Formula	Space group	System	Theory	Remark	Result
zincite (ZnO)	-	Cu-for-Zn substitution	HSE06	shallow levels aren't counted	highest stable charge state 1 e; most negative stable charge state 0 e
monoclinic HfO2	No. 14	H–vacancy defect pair (H_i–V_O)	HSE06	shallow levels aren't counted	highest stable charge state 3 e; most negative stable charge state -2 e
beta-Ga2O3	-	Zn–Si defect pair (Zn_Ga–Si_Ga)	HSE06	shallow levels aren't counted	highest stable charge state 1 e; most negative stable charge state 0 e
alpha-GaN	-	Mg–In defect pair (Mg_Ga–In_Ga)	HSE06	a level of In_Ga–Mg_Ga(0) may be missing; shallow levels aren't counted	highest stable charge state 0 e
cubic Y2O3	No. 206	vacancy–vacancy defect pair (V_Y–V_O)	HSE06	the host may rearrange around v_O–v_Y(+3); shallow levels aren't counted	highest stable charge state 3 e
wurtzite AlN	-	Ge–Ca defect pair (Ge_Al–Ca_Al)	HSE06	shallow levels aren't counted	highest stable charge state 2 e; most negative stable charge state -2 e
wurtzite BeO	-	H–vacancy defect pair (H_i–V_O)	HSE06	shallow levels aren't counted	highest stable charge state 3 e; most negative stable charge state -3 e
MgO	Fm-3m	F on O's site next to interstitial H	HSE06	shallow levels aren't counted	highest stable charge state 2 e; most negative stable charge state 0 e
β-Si3N4	-	vacancy–C defect pair (V_N–C_N)	HSE06	shallow levels aren't counted	highest stable charge state 2 e; most negative stable charge state -3 e
rutile TiO2	No. 136	Nb–Mg defect pair (Nb_Ti–Mg_Ti)	HSE06	sensitive to the host's soft mode; the host may rearrange around Mg_Ti–Nb_Ti(+1); shallow levels aren't counted	highest stable charge state 1 e
sinoite (Si2N2O)	-	H–vacancy defect pair (H_i–V_O)	HSE06	v_O–H_i(+3) is lower with its parts further apart; shallow levels aren't counted	highest stable charge state 3 e
molybdenite (MoS2)	No. 194	Cl-for-S substitution	HSE06	shallow levels aren't counted	highest stable charge state 1 e; most negative stable charge state 0 e